Calculated properties

1. Si, Cᵢ–In_{Si} center, net spin moment: 1 μB for charge 0, 0 μB for charge -1: HSE06 (remark: such barriers missed their lab check, and real ones can be far lower) classical thermal barrier for electron capture from the 1D configuration-coordinate model, starting charge state 0 0.38 eV, Marcus barrier for electron capture in charge state 0 0.36 eV, Marcus hole-capture barrier, q = -1 0.77 eV
2. CoSi₂ (space group Fm3̄m), cleavage along a (111) plane doped with Al at Si sites, CaF2-type structure, Al areal density 2.05 nm⁻² or 1 per 4 in-plane primitive cells, neutral supercell, cut between layers spaced 1.53 Å, Si outermost on both faces: r²SCAN unrelaxed W_sep at large separation 3.522 J m-2
3. monoclinic HfO₂ (space group P2₁/c), Nᵢ–Ti_{Hf} center, net spin moment: 1 μB for charge 0, 0 μB for charge -1: r²SCAN (remark: one charge is never the lowest (negative U); such values missed their lab check) relaxation energy in charge state 0, from the equilibrium geometry of charge state -1 1.30 eV, electron–phonon coupling strength (Huang–Rhys factor) in charge state 0, from the geometry of charge state -1 39, effective phonon energy at charge 0, 0/-1 configuration coordinate 28 meV, relaxation energy in charge state -1, from the equilibrium geometry of charge state 0 1.46 eV, electron–phonon coupling strength (Huang–Rhys factor) in charge state -1, from the geometry of charge state 0 37, effective phonon energy at charge -1, 0/-1 configuration coordinate 35 meV
4. H₂O₂* → OOH* + H* on Ir(111) already carrying 7.8 × 10¹⁴ CO/cm², surface cell area 1.03 nm²: optB88-vdW//rev-vdW-DF2 (remark: the same calculation in rev-vdW-DF2 missed its lab check on clean surfaces' barriers; the layer rearranges into a higher form than its reference, and a lower one may exist; an adsorbed state may be short-lived) activation barrier for the back reaction starting from separately adsorbed products 0.48 eV
5. amorphous Ga-Zn oxide (Ga:Zn = 1:5), Zn atom (neighbours O at 1.93, 1.96, 1.99 and 2.00 Å; nearest metal Zn at 2.93 Å), defect-free, quenched sample 4: HSE06 ΔSCF on r2SCAN geometries (remark: not checked against measurements; a learned potential made the glass) XPS chemical shift ΔEb of the Zn 2p level relative to its mean in the defect-free film -0.05 eV
6. B/ScSi(010) (Sc-terminated surface), c < a < b setting, B coverage 1.7 nm⁻², lowest-energy site: rev-vdW-DF2 wavenumber ν̃ of the lowest of three localised boron vibrations in a static lattice 193 cm-1, wavenumber ν̃ of the second highest of three localised boron vibrations in a static lattice 225 cm-1, highest of the three B normal-mode frequencies in a rigid host 622 cm-1
7. protolytic elimination of HBr from TaBr₅ + PH₃ to form Ta(PH₂)Br₄ in the gas phase: ωB97M-V//ωB97X-D3(BJ) (remark: this method missed its lab check on transition metals' reaction enthalpies) ΔH of reaction at 298 K 78.0 kJ/mol, ΔGr at 1 bar and 100 °C 75.7 kJ/mol, ΔGr at 1 bar and 200 °C 74.7 kJ/mol, ΔGr at 1 bar and 300 °C 73.5 kJ/mol, ΔGr at 1 bar and 400 °C 72.2 kJ/mol
8. β-phase Si₃N₄ (0001) surface functionalized with NH₂ at 6.0 groups/nm² and NH at 6.0 groups/nm², etch step (*N)2(*NH)SiF + HF(g) → (*N)2SiF2···*NH2 (HF adding across the Si-N back bond (to *NH); biaxially strained by +4%), 1.62 nm² surface cell: HSE06-D3(BJ)//r2SCAN+rVV10 with a CCSD(T) cluster correction (remark: not checked against measurements) adsorption energy E_ads before reaction (negative = exothermic) -0.76 eV
9. the reaction Al(C2H5)Cl* → Al(C2H5)* + Cl* on Al/Cu-terminated θ-CuAl2(101): harmonic transition-state theory on rev-vdW-DF2 (remark: this method missed its lab check on barriers; the surface itself rearranges) base-10 logarithm of the forward reaction rate constant in s⁻¹ at 200 °C 9.5, base-10 logarithm of the forward reaction rate constant in s⁻¹ at 300 °C 10.0, base-10 logarithm of the forward reaction rate constant in s⁻¹ at 400 °C 10.3, log10 of the site-normalized backward rate constant in s⁻¹ at unit coverages, 300 °C 9.8
10. WC (space group P6̄m2), Clᵢ center, energetically most favorable site, gaseous Cl₂ as the Cl reservoir: RPBE on rescaled r2SCAN geometries (remark: not checked against measurements; the small cell strains the interstitial, raising its energy) dissolution energy neglecting zero-point vibrations 8.77 eV, dissolution energy with r2SCAN zero-point correction 8.83 eV
11. OH-terminated amorphous Al₂O₃ (7.2 OH nm⁻²), O atom (bonded to C and Hf; O-C 1.43 Å, O-Hf 1.97 Å; one of 2 alike) of intact adsorbed Hf(OtBu)4, coverage 0.45 × 10¹⁴ cm⁻²: r2SCAN ΔSCF on r2SCAN+rVV10 geometries (remark: its lab check passed, but had no case like this; one small patch, and a learned potential made the glass; the surface is metastable, as it has a lower form; partly dissociated, with a bond stretched by over 18%; a bond of the surface opens) binding energy Eb of the oxygen 1s level with respect to the vacuum level of the surface without adsorbates (calibrated to one measured line) 535.43 eV, XPS chemical shift of O 1s from the substrate component -0.60 eV, O 1s initial-state shift vs. the substrate line -0.31 eV, ΔBE_final(O 1s) vs. substrate peak -0.29 eV
12. HNMe2 adsorbed on GaN(10-10), with one NH2 on each top Ga and one H on each top N, molecular adsorbate, areal density 1.01 nm⁻²: r2SCAN+rVV10 (remark: not checked against measurements) adsorption energy, defined as E(adsorbate/surface) − E(surface) − E(free adsorbate) -0.57 eV
13. amorphous InZnO_x (In/Zn = 1/2), O atom (bonded to 1 In and 3 Zn; 2.85 Å from the defect) at interstitial H (charge +1; as a hydroxyl; nearest metals Zn at 2.4 Å, Zn at 2.4 Å, Zn at 2.5 Å, Zn at 2.6 Å and In at 2.8 Å): r²SCAN (remark: such values missed their lab check; a learned potential made the glass) ¹⁷O quadrupole coupling C_Q (eQV_zz/h) 1.42 MHz, ηQ 0.63
14. SiC (space group P6₃mc), C interstitial at the C core of the vacancy-type Frank partial, 4H polytype, b = 1/4[0001], line direction ⟨11-20⟩, fault plane (0001), lowest-energy core found, one defect every 12.3 Å along the line: r²SCAN distance r from the core center, most stable site, charge state 0 1.9 Å, excess Voronoi volume of its most stable site in the clean dislocation core, for charge state 0 1.1 %
15. the reaction Nb(CH3)3Cl2* → Nb(CH2)(CH3)2Cl2* + H* on Si-terminated NbSi2(10-12) precovered with 5.2 I per nm², 1.53 nm² cell: rev-vdW-DF2 TS C···H distance (bond cleavage) 1.35 Å, magnitude of the TS imaginary frequency with the slab atoms held fixed 987 cm-1, net QTAIM charge on the adsorbate in the transition state -0.55 e, ZPE difference between transition state and initial state -0.16 eV
16. amorphous InZnO_x (In/Zn = 1/3), Zn atom (bonded to 4 O; 3.56 Å from the defect) at an O vacancy holding two H (charge +2; as one H on metal and a hydroxyl; the missing O was bonded to 1 In and 3 Zn; nearest metals In at 1.9 Å, Zn at 2.2 Å, Zn at 2.2 Å, Zn at 2.3 Å and In at 3.3 Å): LAK on r2SCAN geometries (remark: such values missed their lab check; a learned potential made the glass) ⁶⁷Zn C_Q 13.0 MHz
17. amorphous Ga2O3, O atom (bonded to 3 Ga; 2.84 Å from the defect) at interstitial H (charge -1; as a hydroxyl; nearest metals Ga at 2.4 Å, Ga at 2.6 Å, Ga at 2.6 Å, Ga at 2.7 Å and Ga at 2.8 Å): r²SCAN (remark: such values missed their lab check; a learned potential made the glass; metals trap two of the electrons; includes a lasting rearrangement of the glass) ¹⁷O quadrupole coupling C_Q (eQV_zz/h) 5.90 MHz, ηQ 0.64
18. the intermediate in the aqueous cleavage of the In-O bond of InCl2(H2O)-OIn(OH)2(H2O) (a cluster model of In2O3) by H3PO4, 3 further explicit waters, etchant at 1 mol/L, a path on which the metal first binds the new group; at this point: with the bond whole and a new group other than water on the metal: B3LYP-D4/C-PCM In–O distance to the leaving group 2.194 Å
19. H-covered Ge(100)-(2×1) at 1 ML (one H per dimer atom), reaction Ge-H* + SiH3(NiPr2) → Ge-NiPr2* + SiH4 (ligand's swap with surface hydrogen), 1.28 nm² surface cell: transition-state theory on r2SCAN+rVV10 (remark: not checked against measurements) log10 k_ads→TS (k in s⁻¹) at 100 °C -10.6, log10 k_ads→TS (k in s⁻¹) at 200 °C -5.8, log10 k_ads→TS (k in s⁻¹) at 300 °C -2.7, log10 k_ads→TS (k in s⁻¹) at 400 °C -0.5
20. CH₃OH(ads) → CH₃O(ads) + H(ads) on Mo(110) at an O precoverage of 10.7 nm⁻², surface cell area 1.12 nm²: optB88-vdW//rev-vdW-DF2 (remark: the same calculation in rev-vdW-DF2 missed its lab check on clean surfaces' barriers; the layer has a lower arrangement that the search missed) ETS − EIS, with the adsorbed reactant as initial state 0.72 eV, ΔΔE_TS (covered − clean, each vs. gas phase) 0.21 eV
21. reaction Al(Me-amd)Cl₂* → AlCl₂* + Me-amd* on Al-terminated NiAl(100), Me-amd: N,N'-dimethylacetamidinate: optB88-vdW//rev-vdW-DF2 (remark: the same calculation in rev-vdW-DF2 missed its lab check) ETS − EIS, with the adsorbed reactant as initial state 0.75 eV, energy of the activated complex relative to the reactant in the gas phase -2.87 eV
22. AlN, Oᵢ center, μ_tot(q = -1) = 1 μB, μ_tot(q = -2) = 0 μB, q = -1 in a metastable atomic configuration: HISS (remark: one charge is never the lowest (negative U); this method missed its lab check) (1-/2-) CTL above the VBM 2.77 eV, (1-/2-) CTL below the CBM 3.85 eV
23. ZrO₂(1̄11) (monoclinic, hydroxylated, bridging OH at 4.5 nm⁻²), C atom (bonded to 3 H and Si; one of 3 alike) of intact adsorbed SiHMe3, coverage 0.75 × 10¹⁴ cm⁻²: HSE06 ΔSCF on r2SCAN+rVV10 geometries (remark: not checked against measurements) core-level C 1s binding-energy shift (relative to C bonded to 3 H and Si in gaseous SiHMe3) -0.55 eV
24. exit-channel complex of the protolysis AlF₃(g) + HBr(g) → AlBrF₂(g) + HF(g), total electron spin 0: ωB97X-D3(BJ) Al–F distance (bond broken in the reaction) 2.00 Å, Mayer bond index of the Al-F bond that the reaction cleaves 0.40, H–Br distance (bond broken in the reaction) 3.87 Å, Mayer bond index of the H-Br bond that the reaction cleaves 0.00, Al-Br internuclear distance for the bond formed in going from reactants to products 2.23 Å, Mayer bond order for the aluminum–bromine bond established in the course of the reaction 1.21